Calculated properties

YSc3Pd8Cu4 (space group Immm, #71), +1.5% axial strain in the [001] direction by WC => density of states within about 0.4 eV of the Fermi level 0.323 states/eV per atom
LuFeNSe (space group P4/mmm) by PBEsol (remark: not the ground state; without LO-TO splitting) => highest zone-center phonon frequency 270 cm⁻¹
CaNiO2 (space group Pmmn, #59), pressurized to 2 GPa by OFR2 => largest spin moment on one atom 1.569 μB
Ag6Si (space group P4/mmm, #123) by r2SCAN (remark: without LO-TO splitting) => highest zone-center phonon frequency 271 cm⁻¹